Task: estimate the HSE06+D3(BJ) result for NpSe3 (No. 11) (remark: doubtful).
Answer: theoretical band gap 0.88 eV